Calculated properties

Crystal	Symmetry	System	Theory	Transition level above valence band (+3/+1) [eV]	Transition level below conduction band (+3/+1) [eV]	Transition level above valence band (+1/0) [eV]	Transition level below conduction band (+1/0) [eV]	Transition level above valence band (0/-1) [eV]	Transition level below conduction band (0/-1) [eV]
tetragonal AlInP2	P-4m2	vacancy on the P sublattice (VP)	DD-RSH-CAM	0.17	2.21	1.58	0.80	1.90	0.48